titanium iridium sulfide (Ti3IrS8) (#166) was studied in r²SCAN+rVV10, where its exfoliation energy normalised by in-plane area equals 19.8 meV Å⁻², its energy per atom required to isolate a layer from the bulk equals 64 meV per atom, its exfoliation energy E_exf referenced to a more stable stacking sequence equals 22.0 meV Å⁻², its monolayer density of states at the Fermi level equals 0.45 per eV per atom and its monolayer WF equals 6.20 eV.
Within DFT (r2SCAN), a dilute Ni solute in D019 Fe3Sn (P63/mmc) (remark: it replaces Fe) is found to have a dissolution enthalpy under solute-saturated conditions of 0.30 eV, a volume change of -1.7 Å³ per solute atom and a solute magnetic moment of 0.4 μ_B.
Within DFT (r2SCAN), an isolated Bi impurity in Sc4SeS2 (#166) (remark: it replaces Se) is found to have a dissolution enthalpy under solute-saturated conditions of 0.95 eV and a volume change of 11.8 Å³ per solute atom.
Within DFT (r2SCAN), a neutral Cu vacancy in Cu2(PO4)F (C2/c) (site 8f at 0.06 0.24 0.0, Cu-rich) is found to have an E_form of 3.53 eV.